Calculated properties

Q: What does rigid-ion Morse (force field) give for Sn₂CaSrO₆ [I4̄2m]?
A: The volume is 12.9 Å3/atom.

Q: What does r2SCAN meta-GGA give for Hf3ZrAl12 [Amm2]?
A: The average distance from Hf to its 12 nearest neighbors is 2.884 Å.